Calculated properties

Within r²SCAN on r²SCAN+rVV10 geometries, an F atom (bonded to C; one of 6 alike) of intact adsorbed hexafluoroacetylacetone (enol) on pristine p(2×2)-reconstructed Ge(100) with buckled dimers (surface coverage 0.78 nm⁻²) is found to have a ground-state q_Bader(F) of -0.68 e, a Q_Bader of F (final state, incl. core-hole charge) of 0.05 e, an extra electrons in the adsorbate's Bader volumes with the core hole relative to the ground state (overestimate of charge transfer) of 0.16 and a max–min spread in initial-state F 1s chemical shifts among like atoms of 0.26 eV. A hydroxyl's H at interstitial H (charge -1; with two electrons trapped on metals) in amorphous 3:2:1 indium-gallium-zinc oxide was studied in r2SCAN meta-GGA (remark: such values missed their lab check, which had only other elements; a learned potential made the glass; most sites may ionize in a larger cell; some sites aren't minima in HSE06; some sites include a lasting rearrangement of the glass; most sites are probably less stable than at charge +1), where its mean ²H abs(C_Q), 3 sites whose O is bonded to 3 In equals 0.257 MHz, its avg. absolute ²H QCC (C_Q, 6 sites, attached O bonded to 1 In + 1 Ga) equals 0.250 MHz and its size of the quadrupole coupling C_Q of ²H (mean over the 3 sites where its O is bonded to 1 In, 1 Ga and 1 Zn) equals 0.244 MHz. Within HSE06 on r²SCAN geometries, an O atom (bonded to 1 In, 1 Ga and 2 Zn at 1.86 to 2.15 Å) in amorphous 1:2:1 indium-gallium-zinc oxide (defect-free quenched configuration #5) (remark: such values missed their lab check; a learned potential made the glass) is found to have a C_Q (e²qQ/h) of ¹⁷O of -2.93 MHz. a free-standing (112) slab of tetragonal (P42/nmc) Hf0.5Zr0.5O2 with 8 cation layers (top and bottom each with 1 NH instead of O per 37 Å² cell, alternating atomic layers of Hf and Zr, (hkl) in the 3.6 × 3.6 × 5.2 Å setting) was studied in PBEsol on r²SCAN+rVV10 geometries (remark: not checked against measurements; it may have no barrier to the lower form; sensitive to the arrangement of H; only metastable), where its abs(E_vac(top face) − E_vac(bottom face)) equals 0.00 eV. Interstitial Au in Ta3N5 (Cmcm) was studied in HSE06 hybrid DFT (remark: a lower state may be missing; spin-orbit coupling matters here, and is left out; less sure for a partly filled d or f shell; this method missed its lab check), where its transition level ε(+3/+1) measured from the VBM equals 0.67 eV and its transition level ε(+3/+1) measured down from the CBM equals 1.60 eV. Within r2SCAN meta-GGA, an O atom (neighbours Ga at 1.89 Å (which has 4 O), Zn at 2.00 Å (4 O), Zn at 2.04 Å (3 O), Zn at 2.11 Å (5 O); 2.8 Å from the defect) at an O vacancy (charge +2; the missing O was bonded to 1 Ga and 3 Zn; nearest metals Zn at 2.1 Å, Zn at 2.3 Å, Zn at 2.5 Å, Ga at 3.1 Å and Zn at 3.3 Å) in Ga-Zn-O in the amorphous phase (Ga:Zn at. ratio 1:2) (remark: not checked against measurements; a learned potential made the glass; includes a lasting rearrangement of the glass; without the cell's charged background, about 0.2 eV higher per unit of positive charge; with the core hole its sign may differ) is found to have an O 1s binding energy shift in the initial-state approximation, relative to the O mean in the pristine film of 0.41 eV and an initial-state O 1s core-level binding energy shift relative to the same atom in the defect-free structure of 0.71 eV. Within PBEsol ΔSCF on r²SCAN+rVV10 geometries, a Cl atom (bonded to Al of the surface) of reacted SiHCl3 (split into Cl2HSi (on Al and N) and Cl (on Al)) on clean AlN(10-10) slab (surface coverage 1.08 nm⁻²) (remark: not checked against measurements; other products may be lower) is found to have a Cl 2p3/2 core-electron binding energy shift (ΔCEBE) relative to Cl bound to Si in an isolated SiHCl3 molecule of -2.68 eV. A freestanding 1.17 nm (110) film of Nb (No. 229) (5-atomic-layer slab, ordered N adsorption on the top side at a coverage of 6.4 × 10¹⁴ atoms/cm²) was studied in RPBE on rescaled r²SCAN geometries (remark: functionals differ widely on its moments), where its DOS at E_F per conductor atom equals 1.32 states/(eV atom). Gold replacing titanium (AuTi) in rutile O2Ti (net charge +1 e) was studied in r2SCAN meta-GGA, where its mean Bader charge on 6 O atoms at 2.0 Å from the defect centre equals -1.00 e, its mean Bader charge on 2 Ti atoms at 3.0 Å from the defect centre equals 2.35 e, its mean Bader charge on 4 O atoms at 3.5 Å from the defect centre equals -1.16 e, its mean Bader charge on 3 O atoms at 3.6 Å from the defect centre equals -1.16 e and its mean Bader charge on 2 O atoms at 4.1 Å from the defect centre equals -1.17 e. the aqueous cleavage of the Si-O bond of Si(CH3)2-O in the ring Si(CH3)2O(SiH2O) (a cluster model of a low-k organosilicate) by HF with H3O⁺ (3 extra explicit H2O, [preassociated etchant] = 1 M, associative mechanism) was studied in r²SCAN-D4/SMD//B3LYP-D4 (remark: this method missed its lab check), where its ΔG_RC relative to isolated reactants (T = 25 °C) equals 27.7 kJ mol⁻¹, its relative Gibbs energy of TS1 (Si-F bond forming and H transfer, 25 °C, separated reactants taken as zero) equals 35.2 kJ mol⁻¹, its ΔG for forming the first intermediate, an adduct, from the separate reactants at 25 °C equals 37.9 kJ mol⁻¹, its relative Gibbs energy of the adduct INT2 (25 °C, separated reactants as zero) equals 27.8 kJ mol⁻¹, its G(TS3, Si-O breaking) − ΣG(isolated reactants) at 25 °C equals 37.8 kJ mol⁻¹ and its G(product complex) − G(separated reactants) at 25 °C equals -97.7 kJ mol⁻¹. Within r2SCAN meta-GGA, N on O's site next to Sr on Hf's site in HfO2 (Pca21) (charge +2, at a 3-fold site of O, C1 symmetry, atom: the defect's N, with 2 O, 3 Hf and 1 Sr as neighbours) is found to have a largest eigenvalue of the on-site force-constant matrix (all other atoms held fixed) of 40.9 eV/Å², a middle eigenvalue of the on-site force-constant matrix with all other atoms held fixed of 27.5 eV/Å² and a self-force constant along the softest principal axis with the rest of the lattice frozen of 7.02 eV/Å². Within r2SCAN meta-GGA, N_O in amorphous In-Ga oxide (In:Ga = 1:5) (O site, d(Ga–O) = 1.84, 1.91, 1.95 Å in the defect-free cell) (remark: a learned potential made the glass; not checked against measurements, and a related check on crystals missed; one site in one model) is found to have a transition level ε(+1/-1) measured from the VBM of 0.76 eV. Antimony replacing aluminum (SbAl) in ordered Ga0.25Al0.75P (No. 215) (ordered alloy) was studied in DD-RSH-CAM, where its nearest-neighbour Sb–P distance, charge state +2 equals 2.48 Å, its magnitude of the Sb displacement from its lattice site for defect charge +2 equals 0.00 Å, its nearest-neighbour Sb–P distance, charge state 0 equals 2.60 Å, its magnitude of the Sb displacement from its lattice site for defect charge 0 equals 0.14 Å, its nearest-neighbour Sb–P distance, charge state -1 equals 2.57 Å and its magnitude of the Sb displacement from its lattice site for defect charge -1 equals 0.81 Å. a short-circuited TiB2(0001)/HfO2(001)/TiB2(0001) capacitor with a polar Pca2_1 film and Ti-terminated electrodes (thickness 8 cation planes, AlB2-structured TiB2 strained in plane to the ferroelectric, atomically sharp interfaces, monodomain, polarization with respect to the cubic fluorite phase) was studied in spin-polarized r²SCAN+rVV10 on geometries relaxed without spin (remark: the same calculation in r2SCAN+rVV10 missed its lab check; includes any change in the interface's bonding), where its n-type SBH difference between polarization states (away from minus toward the electrode) equals 0.43 eV. Within HISS, interstitial H in amorphous In2O3 (in cells of 150 atoms) (remark: a learned potential made the glass; not checked against measurements; leaves out levels buried in the valence band; some of its traps are shallow in r2SCAN, and may ionise in a larger cell) is found to have a σ(ε_KS) of the filled defect level over sites, charge -1, OH group with two trapped electrons nearby of 0.36 eV. Within optB88-vdW//rev-vdW-DF2, the reaction ScCp2Cl* → ScCp2* + Cl* on Al/Sc-terminated Al3Sc(111) precovered with 6.9 Cl per nm² (supercell area of 2.03 nm²) (remark: the same calculation in rev-vdW-DF2 missed its lab check on clean surfaces' barriers; the barrier may be too high, as the path starts above the reactants' lowest state; any barrier to entering the layer is left out) is found to have an E_TS − E(gas-phase reactant) of -0.43 eV.